Relaxed structures from a DFT study of the reaction (O)2Si(SiCl3)Cl* + H2O → (O)2Si(SiCl3)(OH)* + HCl (co-reactant's ligand exchange; following O-H* + Si2Cl6 → O-Si(SiCl3)Cl2* + HCl and then O-H* + O-Si(SiCl3)Cl2* → (O)2Si(SiCl3)Cl* + HCl; the grafted Si is bonded to two O of the surface; SiCl3 = trichlorosilyl) on amorphous SiO2 with 4.1 OH per nm²

They can include metastable forms, forms that only their symmetry keeps from distorting, and reference structures, such as a clean host or a free molecule. Many lattices were held, and may come from another functional. Learned potentials proposed many of the starting structures, and made any amorphous part.

A slab (4 Cl, 12 H, 61 O and 31 Si atoms), relaxed in r2SCAN+rVV10 with the first 34 atoms held:
108
Lattice="12.0481 0 0 -0.1842 12.0409 0 0 0 27.5" pbc="T T F"
H 6.495 8.504 6
H 1.397 2.37 6.221
H 5.891 4.253 6.189
H 11.44 11.547 6.236
O 0.269 11.59 6.618
O 0.771 2.226 6.933
O 8.161 3.645 7.092
H 10.634 4.226 7.212
Si 6.606 3.958 7.436
Si 6.571 8.685 7.449
Si 0.771 0.764 7.654
O 7.192 10.182 7.744
H 2.94 4.14 7.884
Si 9.444 3.98 8.027
O 5.941 2.668 8.148
O 7.549 7.546 8.092
O 5.076 8.57 8.086
O 2.237 0.405 8.21
O 6.488 5.182 8.481
O 9.145 0.083 8.704
O 11.695 0.874 8.784
O 9.067 5.368 8.81
O 3.884 10.753 8.875
O 9.703 2.679 8.951
Si 7.654 6.183 8.968
Si 7.948 10.878 9
Si 3.326 0.06 9.346
Si 10.2 1.178 9.301
Si 4.285 9.267 9.312
O 8.806 9.659 9.647
O 2.968 8.441 9.835
O 6.863 11.426 10.101
O 5.329 9.28 10.562
O 2.308 11.819 10.685
Si 3.043 4.286 9.312
O 3.058 5.884 9.418
O 4.465 1.165 9.653
Si 5.359 2.51 9.657
O 4.407 3.756 9.992
O 1.847 3.522 10.092
O 7.32 6.398 10.539
Si 2.85 7.003 10.53
O 6.523 2.589 10.781
O 10.357 1.113 10.896
O 1.372 6.722 11.147
Si 9.121 9.503 11.264
O 11.749 3.322 11.43
O 9.018 3.243 11.617
Si 1.319 3.275 11.604
O 4.103 7.026 11.573
O 8.99 7.962 11.688
Si 7.048 11.529 11.717
Si 10.439 2.461 11.794
O 10.525 10.1 11.756
Si 7.631 2.452 11.943
Si 4.958 8.382 11.912
O 7.987 0.876 12.043
Si 7.666 7.065 11.966
Si 1.97 0.232 12.141
O 8.014 10.316 12.12
O 1.894 1.87 12.208
O 0.307 11.717 12.383
O 1.78 4.537 12.543
O 6.387 7.932 12.501
Si 1.168 6.054 12.614
O 5.78 11.49 12.733
O 4.024 9.242 12.904
Si 11.352 10.648 13.036
O 11.713 5.925 13.213
O 8.002 6.04 13.169
O 10.628 2.023 13.311
O 2.687 11.538 13.271
O 7.178 2.856 13.445
O 1.878 7.184 13.549
O 0.001 9.324 13.673
Si 3.315 10.215 13.989
O 10.531 11.526 14.174
Si 1.055 8.313 14.41
Si 5.839 11.47 14.391
Si 10.348 1.041 14.539
Si 8.348 6.537 14.689
Si 7.402 2.01 14.826
Si 11.412 5.974 14.829
O 8.361 8.137 14.841
H 7.603 8.74 14.793
O 8.764 1.097 14.898
O 2.24 9.35 14.87
O 7.052 10.521 14.915
O 4.481 10.8 14.943
H 7.933 10.913 14.943
O 6.194 0.938 14.952
O 9.842 6.075 15.077
O 0.165 7.318 15.385
O 11.862 4.532 15.466
O 11.212 1.769 15.715
O 7.297 5.756 15.675
H 7.264 4.012 15.844
O 7.496 3.072 16.041
Si 11.394 3.257 16.406
H 7.446 5.983 16.612
H 9.123 3.288 16.801
Cl 2.804 2.692 16.897
O 9.978 3.644 17.131
Si 1.075 3.036 17.931
H 9.424 5.066 17.943
Cl 8.804 6.102 18.472
Cl 1.259 4.771 18.984
Cl 0.759 1.494 19.22

A slab (4 Cl, 12 H, 61 O and 31 Si atoms), relaxed in r2SCAN+rVV10 with the first 34 atoms held:
108
Lattice="12.0481 0 0 -0.1842 12.0409 0 0 0 27.5" pbc="T T F"
H 6.495 8.504 6
H 1.397 2.37 6.221
H 5.891 4.253 6.189
H 11.44 11.547 6.236
O 0.269 11.59 6.618
O 0.771 2.226 6.933
O 8.161 3.645 7.092
H 10.634 4.226 7.212
Si 6.606 3.958 7.436
Si 6.571 8.685 7.449
Si 0.771 0.764 7.654
O 7.192 10.182 7.744
H 2.94 4.14 7.884
Si 9.444 3.98 8.027
O 5.941 2.668 8.148
O 7.549 7.546 8.092
O 5.076 8.57 8.086
O 2.237 0.405 8.21
O 6.488 5.182 8.481
O 9.145 0.083 8.704
O 11.695 0.874 8.784
O 9.067 5.368 8.81
O 3.884 10.753 8.875
O 9.703 2.679 8.951
Si 7.654 6.183 8.968
Si 7.948 10.878 9
Si 3.326 0.06 9.346
Si 10.2 1.178 9.301
Si 4.285 9.267 9.312
O 8.806 9.659 9.647
O 2.968 8.441 9.835
O 6.863 11.426 10.101
O 5.329 9.28 10.562
O 2.308 11.819 10.685
Si 3.028 4.284 9.311
O 3.013 5.88 9.445
O 4.465 1.165 9.654
Si 5.351 2.514 9.654
O 4.396 3.758 9.991
O 1.827 3.502 10.061
O 7.326 6.397 10.541
Si 2.828 7.013 10.548
O 6.523 2.594 10.77
O 10.353 1.114 10.9
O 1.349 6.768 11.182
Si 9.127 9.512 11.263
O 11.73 3.337 11.416
O 9.015 3.236 11.638
Si 1.3 3.278 11.576
O 4.094 7.027 11.576
O 8.997 7.971 11.684
Si 7.047 11.527 11.715
Si 10.441 2.458 11.806
O 10.526 10.111 11.765
Si 7.622 2.45 11.936
Si 4.956 8.38 11.913
O 7.979 0.875 12.048
Si 7.678 7.07 11.961
Si 1.971 0.235 12.14
O 8.015 10.317 12.12
O 1.86 1.868 12.17
O 0.317 11.71 12.407
O 1.77 4.551 12.493
O 6.389 7.923 12.502
Si 1.157 6.059 12.637
O 5.779 11.479 12.729
O 4.024 9.239 12.906
Si 11.347 10.654 13.053
O 8.055 6.058 13.163
O 10.667 2.033 13.326
O 11.725 5.893 13.289
O 2.71 11.55 13.261
O 7.145 2.855 13.43
O 1.869 7.183 13.582
O -0.016 9.324 13.693
Si 3.317 10.224 13.987
O 10.514 11.537 14.181
Si 1.05 8.326 14.43
Si 5.849 11.451 14.384
Si 10.373 1.062 14.566
Si 8.383 6.546 14.687
Si 7.386 2.009 14.804
Cl 3.277 2.928 14.757
H 7.644 8.762 14.765
O 8.78 1.153 14.904
Si 11.44 5.975 14.91
O 8.378 8.137 14.894
O 2.237 9.367 14.87
O 7.079 10.511 14.897
O 4.501 10.773 14.943
H 7.956 10.914 14.907
O 6.21 0.914 14.951
O 9.855 6.062 15.119
O 0.163 7.353 15.428
O 11.959 4.599 15.615
O 7.272 5.767 15.623
O 11.241 1.738 15.757
H 7.165 4.017 15.815
O 7.444 3.093 16.009
Si 2.122 2.52 16.409
Si 11.859 3.142 16.408
H 9.057 3.389 16.406
H 7.026 6.214 16.438
Cl 2.221 0.48 16.698
O 9.902 3.696 16.825
H 9.795 3.562 17.777
Cl 3.175 3.403 17.942
Cl 11.895 3.127 18.531

A slab (4 Cl, 12 H, 61 O and 31 Si atoms), relaxed in r2SCAN+rVV10 with the first 34 atoms held:
108
Lattice="12.0481 0 0 -0.1842 12.0409 0 0 0 27.5" pbc="T T F"
H 6.495 8.504 6
H 1.397 2.37 6.221
H 5.891 4.253 6.189
H 11.44 11.547 6.236
O 0.269 11.59 6.618
O 0.771 2.226 6.933
O 8.161 3.645 7.092
H 10.634 4.226 7.212
Si 6.606 3.958 7.436
Si 6.571 8.685 7.449
Si 0.771 0.764 7.654
O 7.192 10.182 7.744
H 2.94 4.14 7.884
Si 9.444 3.98 8.027
O 5.941 2.668 8.148
O 7.549 7.546 8.092
O 5.076 8.57 8.086
O 2.237 0.405 8.21
O 6.488 5.182 8.481
O 9.145 0.083 8.704
O 11.695 0.874 8.784
O 9.067 5.368 8.81
O 3.884 10.753 8.875
O 9.703 2.679 8.951
Si 7.654 6.183 8.968
Si 7.948 10.878 9
Si 3.326 0.06 9.346
Si 10.2 1.178 9.301
Si 4.285 9.267 9.312
O 8.806 9.659 9.647
O 2.968 8.441 9.835
O 6.863 11.426 10.101
O 5.329 9.28 10.562
O 2.308 11.819 10.685
Si 3.042 4.286 9.31
O 3.057 5.884 9.415
O 4.463 1.164 9.65
Si 5.356 2.508 9.656
O 4.404 3.754 9.992
O 1.84 3.525 10.082
O 7.327 6.398 10.54
Si 2.848 7.003 10.527
O 6.515 2.576 10.783
O 10.352 1.115 10.898
O 1.36 6.731 11.129
Si 9.126 9.506 11.263
O 11.733 3.331 11.409
O 8.999 3.242 11.611
Si 1.302 3.28 11.589
O 4.1 7.021 11.57
O 9.002 7.963 11.678
Si 7.048 11.523 11.717
Si 10.425 2.471 11.786
O 10.525 10.115 11.761
Si 4.962 8.375 11.91
Si 7.618 2.445 11.95
Si 7.682 7.063 11.966
Si 1.97 0.236 12.141
O 7.982 0.869 12.057
O 8.016 10.312 12.119
O 1.877 1.876 12.195
O 0.308 11.726 12.404
O 1.75 4.55 12.525
O 6.393 7.922 12.499
Si 1.142 6.068 12.594
O 5.778 11.466 12.728
O 4.017 9.232 12.896
Si 11.332 10.673 13.05
O 11.687 5.942 13.203
O 8.043 6.041 13.163
O 10.623 2.056 13.31
O 2.698 11.543 13.266
O 7.156 2.853 13.444
O 1.848 7.203 13.529
O -0.03 9.35 13.706
Si 3.318 10.212 13.981
O 10.496 11.566 14.17
Si 1.037 8.329 14.406
Si 5.852 11.44 14.385
Si 10.331 1.088 14.544
Si 8.371 6.514 14.697
Si 7.358 2.032 14.848
Si 11.42 5.97 14.824
O 8.446 8.12 14.821
H 7.685 8.722 14.794
O 6.2 0.902 14.946
O 8.763 1.178 14.944
O 2.232 9.355 14.862
O 7.074 10.497 14.904
O 4.495 10.768 14.939
H 7.951 10.899 14.926
Cl 3.343 3.062 15.042
O 9.855 6.007 15.126
O 11.953 4.537 15.429
O 0.158 7.321 15.384
O 11.249 1.794 15.698
O 7.286 5.781 15.654
H 7.143 4.035 15.75
O 7.273 3.103 16.042
Si 11.986 3.138 16.27
Si 2.172 2.535 16.622
H 7.524 5.733 16.617
Cl 2.258 0.509 16.851
H 7.864 4.102 17.83
Cl 11.09 3.512 18.084
O 7.977 5.027 18.099
Cl 2.901 3.44 18.292
H 8.92 5.105 18.284

A slab (4 Cl, 12 H, 61 O and 31 Si atoms), relaxed in r2SCAN+rVV10 with the first 34 atoms held:
108
Lattice="12.0481 0 0 -0.1842 12.0409 0 0 0 27.5" pbc="T T F"
H 6.495 8.504 6
H 1.397 2.37 6.221
H 5.891 4.253 6.189
H 11.44 11.547 6.236
O 0.269 11.59 6.618
O 0.771 2.226 6.933
O 8.161 3.645 7.092
H 10.634 4.226 7.212
Si 6.606 3.958 7.436
Si 6.571 8.685 7.449
Si 0.771 0.764 7.654
O 7.192 10.182 7.744
H 2.94 4.14 7.884
Si 9.444 3.98 8.027
O 5.941 2.668 8.148
O 7.549 7.546 8.092
O 5.076 8.57 8.086
O 2.237 0.405 8.21
O 6.488 5.182 8.481
O 9.145 0.083 8.704
O 11.695 0.874 8.784
O 9.067 5.368 8.81
O 3.884 10.753 8.875
O 9.703 2.679 8.951
Si 7.654 6.183 8.968
Si 7.948 10.878 9
Si 3.326 0.06 9.346
Si 10.2 1.178 9.301
Si 4.285 9.267 9.312
O 8.806 9.659 9.647
O 2.968 8.441 9.835
O 6.863 11.426 10.101
O 5.329 9.28 10.562
O 2.308 11.819 10.685
Si 3.046 4.286 9.31
O 3.064 5.884 9.416
O 4.464 1.163 9.652
Si 5.358 2.507 9.656
O 4.406 3.753 9.995
O 1.844 3.525 10.082
O 7.327 6.399 10.54
Si 2.85 7.003 10.527
O 6.519 2.576 10.782
O 10.351 1.115 10.898
O 1.361 6.727 11.125
Si 9.126 9.507 11.263
O 11.736 3.33 11.406
O 9.002 3.242 11.617
Si 1.304 3.28 11.589
O 4.1 7.021 11.571
O 9.001 7.965 11.68
Si 7.048 11.524 11.716
Si 10.428 2.47 11.786
O 10.524 10.118 11.761
Si 4.961 8.376 11.91
Si 7.62 2.446 11.951
Si 7.681 7.064 11.967
Si 1.972 0.236 12.143
O 7.982 0.87 12.058
O 8.016 10.313 12.119
O 1.878 1.875 12.197
O 0.312 11.724 12.41
O 1.75 4.549 12.526
O 6.392 7.923 12.5
Si 1.141 6.068 12.592
O 5.778 11.465 12.727
O 4.018 9.233 12.896
Si 11.331 10.673 13.052
O 11.685 5.941 13.198
O 8.041 6.042 13.163
O 10.633 2.054 13.309
O 2.702 11.545 13.267
O 7.155 2.854 13.444
O 1.845 7.204 13.526
O -0.035 9.348 13.707
Si 3.318 10.212 13.982
O 10.494 11.565 14.172
Si 1.035 8.328 14.404
Si 5.853 11.437 14.384
Si 10.333 1.09 14.545
Si 8.371 6.512 14.698
Si 7.356 2.031 14.846
Si 11.42 5.969 14.82
O 8.446 8.118 14.824
H 7.684 8.719 14.802
O 6.202 0.899 14.944
O 8.765 1.186 14.94
O 2.229 9.356 14.86
O 7.077 10.494 14.901
O 4.497 10.764 14.94
H 7.959 10.886 14.896
Cl 3.343 3.08 15.055
O 9.855 6.003 15.124
O 11.955 4.536 15.421
O 0.158 7.318 15.382
O 11.249 1.796 15.699
H 7.139 4.033 15.748
O 7.287 5.778 15.656
O 7.26 3.1 16.042
Si 11.987 3.141 16.269
Si 2.171 2.541 16.631
H 7.522 5.725 16.62
Cl 2.263 0.516 16.855
H 7.795 4.089 17.84
Cl 11.087 3.526 18.079
O 7.958 5.008 18.105
H 8.911 5.042 18.249
Cl 2.883 3.443 18.31

A slab (4 Cl, 12 H, 61 O and 31 Si atoms), relaxed in r2SCAN+rVV10 with the first 34 atoms held:
108
Lattice="12.0481 0 0 -0.1842 12.0409 0 0 0 27.5" pbc="T T F"
H 6.495 8.504 6
H 1.397 2.37 6.221
H 5.891 4.253 6.189
H 11.44 11.547 6.236
O 0.269 11.59 6.618
O 0.771 2.226 6.933
O 8.161 3.645 7.092
H 10.634 4.226 7.212
Si 6.606 3.958 7.436
Si 6.571 8.685 7.449
Si 0.771 0.764 7.654
O 7.192 10.182 7.744
H 2.94 4.14 7.884
Si 9.444 3.98 8.027
O 5.941 2.668 8.148
O 7.549 7.546 8.092
O 5.076 8.57 8.086
O 2.237 0.405 8.21
O 6.488 5.182 8.481
O 9.145 0.083 8.704
O 11.695 0.874 8.784
O 9.067 5.368 8.81
O 3.884 10.753 8.875
O 9.703 2.679 8.951
Si 7.654 6.183 8.968
Si 7.948 10.878 9
Si 3.326 0.06 9.346
Si 10.2 1.178 9.301
Si 4.285 9.267 9.312
O 8.806 9.659 9.647
O 2.968 8.441 9.835
O 6.863 11.426 10.101
O 5.329 9.28 10.562
O 2.308 11.819 10.685
Si 3.046 4.288 9.31
O 3.069 5.885 9.414
O 4.464 1.163 9.652
Si 5.358 2.507 9.657
O 4.405 3.752 9.995
O 1.841 3.532 10.085
O 7.326 6.401 10.539
Si 2.851 7.002 10.526
O 6.517 2.577 10.786
O 10.351 1.114 10.898
O 1.364 6.724 11.125
Si 9.126 9.508 11.263
O 11.737 3.327 11.412
O 9.002 3.242 11.612
Si 1.305 3.281 11.592
O 4.101 7.022 11.572
O 9.001 7.967 11.681
Si 7.048 11.525 11.716
Si 10.427 2.469 11.788
O 10.525 10.118 11.757
Si 4.963 8.376 11.911
Si 7.621 2.446 11.953
Si 7.682 7.065 11.966
Si 1.971 0.237 12.141
O 7.982 0.87 12.058
O 8.016 10.314 12.12
O 1.884 1.876 12.192
O 0.308 11.728 12.404
O 1.751 4.548 12.533
O 6.394 7.924 12.5
Si 1.141 6.067 12.592
O 5.777 11.467 12.727
O 4.022 9.233 12.9
Si 11.333 10.673 13.046
O 11.683 5.948 13.192
O 8.045 6.042 13.158
O 10.623 2.052 13.31
O 2.695 11.541 13.268
O 7.167 2.853 13.45
O 1.847 7.203 13.524
O -0.031 9.348 13.7
Si 3.315 10.211 13.982
O 10.498 11.56 14.169
Si 1.034 8.326 14.402
Si 5.85 11.439 14.384
Si 10.34 1.084 14.547
Si 8.363 6.508 14.697
Si 11.412 5.97 14.814
O 8.417 8.111 14.848
H 7.654 8.71 14.804
O 6.208 0.899 14.945
Si 7.367 2.028 14.851
O 2.229 9.353 14.86
O 7.066 10.488 14.902
O 4.489 10.774 14.942
H 7.952 10.872 14.898
O 8.774 1.179 14.951
Cl 3.228 2.828 15.145
O 9.847 6.01 15.115
O 11.943 4.532 15.402
O 0.154 7.318 15.377
O 7.261 5.751 15.617
O 11.276 1.78 15.691
H 7.173 4.032 15.741
O 7.267 3.098 16.046
Si 11.904 3.166 16.303
H 7.344 5.766 16.602
Si 2.078 2.681 16.82
Cl 2.243 0.789 17.556
H 7.441 4.128 17.899
Cl 10.827 3.586 17.986
Cl 2.789 4.008 18.202
O 7.41 5.057 18.175
H 6.602 5.139 18.691

A slab (4 Cl, 12 H, 61 O and 31 Si atoms), relaxed in r2SCAN+rVV10 with the first 34 atoms held:
108
Lattice="12.0481 0 0 -0.1842 12.0409 0 0 0 27.5" pbc="T T F"
H 6.495 8.504 6
H 1.397 2.37 6.221
H 5.891 4.253 6.189
H 11.44 11.547 6.236
O 0.269 11.59 6.618
O 0.771 2.226 6.933
O 8.161 3.645 7.092
H 10.634 4.226 7.212
Si 6.606 3.958 7.436
Si 6.571 8.685 7.449
Si 0.771 0.764 7.654
O 7.192 10.182 7.744
H 2.94 4.14 7.884
Si 9.444 3.98 8.027
O 5.941 2.668 8.148
O 7.549 7.546 8.092
O 5.076 8.57 8.086
O 2.237 0.405 8.21
O 6.488 5.182 8.481
O 9.145 0.083 8.704
O 11.695 0.874 8.784
O 9.067 5.368 8.81
O 3.884 10.753 8.875
O 9.703 2.679 8.951
Si 7.654 6.183 8.968
Si 7.948 10.878 9
Si 3.326 0.06 9.346
Si 10.2 1.178 9.301
Si 4.285 9.267 9.312
O 8.806 9.659 9.647
O 2.968 8.441 9.835
O 6.863 11.426 10.101
O 5.329 9.28 10.562
O 2.308 11.819 10.685
Si 3.045 4.282 9.31
O 3.056 5.88 9.42
O 4.465 1.164 9.651
Si 5.363 2.506 9.664
O 4.407 3.754 9.994
O 1.841 3.52 10.079
O 7.319 6.403 10.539
Si 2.841 7.003 10.525
O 6.508 2.574 10.81
O 10.341 1.113 10.898
O 1.352 6.735 11.126
Si 9.12 9.506 11.26
O 11.722 3.331 11.391
O 8.99 3.232 11.64
Si 1.289 3.276 11.581
O 4.091 7.021 11.573
O 8.998 7.963 11.684
Si 7.04 11.517 11.72
Si 10.421 2.465 11.793
O 10.514 10.115 11.756
Si 4.949 8.379 11.907
Si 7.609 2.435 11.988
Si 7.672 7.073 11.96
Si 1.963 0.235 12.137
O 7.971 0.858 12.075
O 7.995 10.291 12.112
O 1.863 1.874 12.191
O 0.309 11.706 12.376
O 1.737 4.547 12.519
O 6.377 7.915 12.504
Si 1.129 6.064 12.586
O 5.761 11.442 12.717
O 4.006 9.23 12.899
Si 11.33 10.671 13.042
O 11.67 5.94 13.191
O 8.04 6.047 13.154
O 10.657 2.051 13.308
O 2.684 11.546 13.27
O 7.161 2.837 13.491
O 1.835 7.189 13.533
O -0.046 9.333 13.69
Si 3.302 10.216 13.982
O 10.522 11.567 14.16
Si 1.021 8.322 14.399
Si 5.86 11.405 14.375
Si 10.361 1.082 14.548
H 7.282 9.63 14.526
Si 8.389 6.461 14.69
Si 11.428 5.945 14.816
O 8.271 8.069 14.804
Si 7.373 2.001 14.897
O 2.215 9.349 14.855
O 7.127 10.53 14.868
O 4.477 10.771 14.938
O 6.241 0.844 14.964
O 8.815 1.225 14.969
Cl 3.332 2.921 15.058
O 9.856 5.964 15.135
O 11.977 4.519 15.397
O 0.136 7.312 15.377
H 8.763 8.569 15.512
O 11.331 1.764 15.679
O 7.377 5.676 15.71
H 6.45 5.931 15.68
H 7.333 3.936 16.038
H 8.627 10.447 16.08
O 7.198 2.977 16.15
Si 11.985 3.135 16.28
O 9.3 9.844 16.446
Si 2.179 2.659 16.721
Cl 2.369 0.726 17.337
H 9.114 9.792 17.389
Cl 10.987 3.541 18.015
Cl 2.873 3.911 18.174

A slab (4 Cl, 12 H, 61 O and 31 Si atoms), relaxed in r2SCAN+rVV10 with the first 34 atoms held:
108
Lattice="12.0481 0 0 -0.1842 12.0409 0 0 0 27.5" pbc="T T F"
H 6.495 8.504 6
H 1.397 2.37 6.221
H 5.891 4.253 6.189
H 11.44 11.547 6.236
O 0.269 11.59 6.618
O 0.771 2.226 6.933
O 8.161 3.645 7.092
H 10.634 4.226 7.212
Si 6.606 3.958 7.436
Si 6.571 8.685 7.449
Si 0.771 0.764 7.654
O 7.192 10.182 7.744
H 2.94 4.14 7.884
Si 9.444 3.98 8.027
O 5.941 2.668 8.148
O 7.549 7.546 8.092
O 5.076 8.57 8.086
O 2.237 0.405 8.21
O 6.488 5.182 8.481
O 9.145 0.083 8.704
O 11.695 0.874 8.784
O 9.067 5.368 8.81
O 3.884 10.753 8.875
O 9.703 2.679 8.951
Si 7.654 6.183 8.968
Si 7.948 10.878 9
Si 3.326 0.06 9.346
Si 10.2 1.178 9.301
Si 4.285 9.267 9.312
O 8.806 9.659 9.647
O 2.968 8.441 9.835
O 6.863 11.426 10.101
O 5.329 9.28 10.562
O 2.308 11.819 10.685
Si 3.046 4.286 9.31
O 3.062 5.883 9.417
O 4.464 1.164 9.653
Si 5.358 2.507 9.656
O 4.406 3.754 9.995
O 1.844 3.523 10.083
O 7.328 6.399 10.541
Si 2.849 7.003 10.527
O 6.52 2.577 10.781
O 10.353 1.114 10.898
O 1.361 6.729 11.127
Si 9.126 9.507 11.263
O 11.738 3.328 11.409
O 9.004 3.242 11.617
Si 1.306 3.279 11.59
O 4.1 7.021 11.572
O 9.003 7.966 11.68
Si 7.049 11.524 11.716
Si 10.429 2.469 11.787
O 10.524 10.12 11.761
Si 7.621 2.446 11.95
Si 4.962 8.375 11.91
Si 7.683 7.065 11.967
Si 1.974 0.236 12.143
O 7.983 0.87 12.056
O 8.016 10.313 12.119
O 1.882 1.875 12.2
O 0.314 11.724 12.412
O 1.752 4.549 12.527
O 6.393 7.923 12.5
Si 1.142 6.067 12.593
O 5.779 11.467 12.728
O 4.02 9.231 12.897
Si 11.333 10.673 13.051
O 11.687 5.94 13.201
O 8.043 6.044 13.163
O 10.633 2.052 13.309
O 2.705 11.544 13.266
O 7.155 2.853 13.443
O 1.847 7.203 13.527
O -0.035 9.347 13.705
Si 3.32 10.212 13.982
O 10.497 11.564 14.173
Si 1.036 8.328 14.403
Si 5.854 11.439 14.385
Si 10.333 1.088 14.545
Si 8.371 6.515 14.698
Si 7.358 2.031 14.845
Si 11.42 5.97 14.822
O 8.446 8.121 14.824
H 7.683 8.721 14.802
O 6.2 0.902 14.946
O 8.764 1.18 14.938
O 2.23 9.356 14.859
O 7.077 10.497 14.904
O 4.498 10.764 14.941
H 7.959 10.888 14.898
Cl 3.346 3.127 15.083
O 9.855 6.007 15.125
O 11.953 4.537 15.426
O 0.159 7.32 15.383
O 11.245 1.796 15.701
H 7.143 4.034 15.745
O 7.285 5.781 15.654
O 7.271 3.102 16.04
Si 11.981 3.142 16.273
Si 2.164 2.538 16.632
H 7.515 5.73 16.619
Cl 2.257 0.506 16.794
H 7.824 4.087 17.819
Cl 11.078 3.523 18.082
O 7.935 5.008 18.104
Cl 2.867 3.383 18.345
H 8.873 5.079 18.314

A slab (4 Cl, 10 H, 60 O and 31 Si atoms), relaxed in r2SCAN+rVV10 with the first 34 atoms held:
105
Lattice="12.0481 0 0 -0.1842 12.0409 0 0 0 27.5" pbc="T T F"
H 6.495 8.504 6
H 1.397 2.37 6.221
H 5.891 4.253 6.189
H 11.44 11.547 6.236
O 0.269 11.59 6.618
O 0.771 2.226 6.933
O 8.161 3.645 7.092
H 10.634 4.226 7.212
Si 6.606 3.958 7.436
Si 6.571 8.685 7.449
Si 0.771 0.764 7.654
O 7.192 10.182 7.744
H 2.94 4.14 7.884
Si 9.444 3.98 8.027
O 5.941 2.668 8.148
O 7.549 7.546 8.092
O 5.076 8.57 8.086
O 2.237 0.405 8.21
O 6.488 5.182 8.481
O 9.145 0.083 8.704
O 11.695 0.874 8.784
O 9.067 5.368 8.81
O 3.884 10.753 8.875
O 9.703 2.679 8.951
Si 7.654 6.183 8.968
Si 7.948 10.878 9
Si 3.326 0.06 9.346
Si 10.2 1.178 9.301
Si 4.285 9.267 9.312
O 8.806 9.659 9.647
O 2.968 8.441 9.835
O 6.863 11.426 10.101
O 5.329 9.28 10.562
O 2.308 11.819 10.685
Si 3.041 4.283 9.31
O 3.052 5.881 9.419
O 4.464 1.164 9.652
Si 5.358 2.509 9.658
O 4.403 3.754 9.993
O 1.84 3.517 10.081
O 7.326 6.399 10.54
Si 2.846 7.003 10.527
O 6.515 2.584 10.79
O 10.348 1.111 10.898
O 1.358 6.738 11.131
Si 9.128 9.511 11.262
O 11.733 3.323 11.41
O 9.001 3.24 11.619
Si 1.302 3.276 11.589
O 4.102 7.019 11.568
O 8.999 7.97 11.683
Si 7.046 11.525 11.716
Si 10.425 2.464 11.79
O 10.527 10.118 11.76
Si 4.958 8.375 11.909
Si 7.616 2.45 11.961
Si 7.679 7.07 11.962
Si 1.975 0.235 12.144
O 7.974 0.872 12.058
O 8.017 10.315 12.118
O 1.88 1.874 12.199
O 0.316 11.72 12.41
O 1.747 4.55 12.52
O 6.39 7.924 12.502
Si 1.138 6.067 12.593
O 5.774 11.457 12.724
O 4.012 9.227 12.895
Si 11.336 10.669 13.052
O 11.68 5.946 13.196
O 8.046 6.054 13.165
O 10.631 2.043 13.31
O 2.707 11.543 13.267
O 7.164 2.86 13.457
O 1.848 7.194 13.535
O -0.032 9.339 13.701
Si 3.317 10.209 13.982
O 10.505 11.556 14.176
Si 1.035 8.322 14.405
Si 5.851 11.441 14.381
Si 10.332 1.08 14.548
Si 8.38 6.538 14.688
Si 11.416 5.964 14.819
H 7.704 8.768 14.769
O 6.196 0.903 14.937
O 8.759 1.151 14.924
Si 7.363 2.03 14.86
O 8.434 8.134 14.869
O 2.228 9.352 14.861
O 7.087 10.508 14.895
O 4.502 10.753 14.938
H 7.947 10.946 14.945
Cl 3.344 3.137 15.064
O 9.847 6.01 15.117
O 11.945 4.528 15.407
O 0.15 7.317 15.381
O 7.263 5.798 15.635
O 11.239 1.792 15.702
H 7.218 4.003 15.893
O 7.3 3.051 16.086
Si 11.969 3.142 16.279
H 7.139 6.177 16.511
Si 2.16 2.531 16.609
Cl 2.249 0.494 16.734
Cl 11.074 3.551 18.065
Cl 2.9 3.333 18.328
